We ran MACE-MPA-0 (machine-learned potential) on BaBiO2I in I4mm and found that its enthalpy of formation is -1.88 eV atom⁻¹.
When NiAs-type CrTe is calculated with DFT (LDA), the enthalpy of formation is 0.20 eV atom⁻¹.
We ran DFT-PBEsol on Cu<sub>2</sub>MgSiSe<sub>4</sub> in I-42m and found that its enthalpy of formation is -0.52 eV atom⁻¹.
We ran RPA@r²SCAN on RhW<sub>3</sub> in Pm-3m and found that its enthalpy of formation is 0.17 eV atom⁻¹.